AuSnSb (F-43m, cubic) | rev-vdW-DF2 | density of states within about 0.4 eV of the Fermi energy 0.394 states/eV per atom
SrPd4Si4, slab model of the (100) surface, about 8 Å thick (on the ordered crystal's own axes), with Cu for the outermost Pd | DFT (PBEsol) | WF 4.3 eV